First-principles data

| compound | symmetry | theory | atomic volume [Å³ per atom] |
|---|---|---|---|
| orthorhombic Fe2Co2SiGe | Pmn2_1 | HSE06 hybrid DFT | 12.1 |
| HfAg5 | P4/mmm | mBEEF | 17.9 |
| orthorhombic HfTa2Zr3GaBi2 | Amm2 | MACE-MPA-0 (machine-learned potential) | 21.3 |
| rhombohedral cadmium zinc sulfide (Cd3ZnS4) | R3m | HSE06 hybrid DFT | 24.1 |
| orthorhombic intermetallic LuAu3 | Pmmn | optPBE-vdW | 19.8 |
| monoclinic Y2TaNbN4O2 | Pm | MACE-MPA-0 (machine-learned potential) | 13.4 |
| Ba3Sr4 | I4/mmm | r²SCAN+D4 | 59.1 |
| RuPd3Si4 | Pm | GGA-PBEsol | 14.1 |
| monoclinic cadmium tin oxide (CdSn5O6) | Pm | rev-vdW-DF2 | 17.8 |
| monoclinic intermetallic V2CuGa | P2_1/m | vdW-DF2 | 14.5 |
| tetragonal Si7C | I-42m | GGA-PBEsol | 17.0 |
| rhombohedral LuHCl | R-3m | rVV10 | 17.2 |